We ran hybrid DFT (HSE06) on Na₂Pr₄O₂Cl₉ (P2₁/m) (remark: 4f moments left out) and found that its largest unsigned sphere-projected magnetic moment among praseodymium sites is 0.11 μB.
We ran r2SCAN+U on AgFe(SeO₃)₂ (Pna2₁) and found that its first-neighbor distance r(Se–O) is 1.69 Å, its first-neighbor distance r(Fe–O) is 1.99 Å and its first-neighbor distance r(Ag–O) is 2.42 Å.
We ran DFT (r2SCAN) on CaYPt (C2/m) and found that its Bader volume averaged over Ca sites is 18.6 Å³, its Bader volume averaged over Y sites is 23.0 Å³ and its Bader volume averaged over Pt sites is 46.0 Å³.
When HfReSi (P-62m) is calculated with DFT (r2SCAN), the ε_2^inter(3 eV) is 19 and the ε_2^inter(5 eV) is 12.